RuCu₂Ti intermetallic (space group F-43m, cubic) by RPA@PBEsol (remark: doubtful: it includes the strain energy of another functional's geometry) → ΔEf -0.10 eV atom⁻¹
Y6AsPSe4 (space group C2/m) by N12 → ΔEf -1.65 eV atom⁻¹
In2B2P3Sb (space group R3m) by r2SCAN (remark: without LO-TO splitting) → maximum zone-center phonon frequency (no LO-TO splitting) 742 cm-1
strontium iron oxide (Sr₂Fe₃O₅) (space group Cmmm, orthorhombic) by PBEsol → net magnetic moment μ 0.85 μ_B/atom
ordered Ge₀.₅Si₂.₅C (space group Pmm2, orthorhombic), +1.2% uniaxial deformation along [100] by r2SCAN → unit-cell edge length a 3.462 angstrom, cell parameter along the b axis 3.513 angstrom, c 9.854 angstrom, ρ 3.284 g/cm^3, average nearest-neighbor distance 2.102 angstrom, minimum first-shell distance around Si 1.977 angstrom
WRhO4 (space group Cmmm) by HSE06 → ΔEf -1.54 eV atom⁻¹
MoAl₂Cu intermetallic (space group Pmmm, orthorhombic) by r2SCAN → ΔEf -0.14 eV atom⁻¹
barium platinum oxide (Ba₃PtO₄) (space group I4/mmm, tetragonal) by MACE-MPA-0 (machine-learned potential) (remark: without LO-TO splitting) → maximum zone-center phonon frequency (no LO-TO splitting) 520 cm-1
CoCu₄Sn intermetallic (space group F-43m, cubic) by HSEsol (remark: not the ground state; without LO-TO splitting) → maximum zone-center phonon frequency (no LO-TO splitting) 341 cm-1
Ba3As2 (space group P-3m1) by r2SCAN → ΔEf -1.30 eV atom⁻¹
Nb₆VAl intermetallic (space group Pm-3, cubic) by r2SCAN → intrinsic resistivity at 300 K 84.4 μΩ-cm
RbBaCO₃F (space group P-6m2, hexagonal) by HSE06+BSE → binding energy E_bind of the lowest momentum-direct exciton 1.922 eV, refractive index n at 589 nm with electron-hole interaction 1.631
AuZnGa intermetallic (space group P-62m, hexagonal) by r2SCAN → ρ 11.03 g/cm^3, average nearest-neighbor distance 2.643 angstrom, unit-cell edge length a 7.254 angstrom, c 3.292 angstrom, mean distance between the gold site and the 11 closest atoms 2.825 angstrom
Mo2RuCu (space group Fm-3m) by LDA → density of states within about 0.2 eV of the Fermi energy 1.285 states/eV per atom, Fermi-surface average of vF 3.220 10⁵ m/s
barium zinc silicide (BaZn₃Si) (space group I4mm, tetragonal) by PET-MAD-S 1.6 (machine-learned potential) → wavenumber of the lowest-lying optical phonon at the Brillouin zone centre (negative if imaginary) 82.66 cm-1
cesium silver chloride (Cs₂AgCl₇) (space group I4/mmm, tetragonal), +1.6% uniaxial deformation along [001] by r2SCAN → wavenumber of the lowest-lying optical phonon at the Brillouin zone centre (negative if imaginary) 36.17 cm-1